MoZr2N3 (P2_1/m, #11) / rMS-RPBEl / ΔEf -1.10 eV atom⁻¹
PtNiSb4 (P2/m) / HSE (remark: doubtful: it includes the strain energy of another functional's geometry) / ΔEf -0.42 eV atom⁻¹